Calculated properties

Formula, Symmetry, Theory, Result
NaLi5Sn4, R3m, r²SCAN, average volume of sodium atoms by Bader partitioning 10.4 Å^3; average volume of lithium atoms by Bader partitioning 4.3 Å^3; average volume of tin atoms by Bader partitioning 47.7 Å^3
Y3Co2Ni, P4/mmm, r²SCAN, minimum yttrium–cobalt bond distance d_min 2.90 Å; minimum yttrium–nickel bond distance d_min 2.93 Å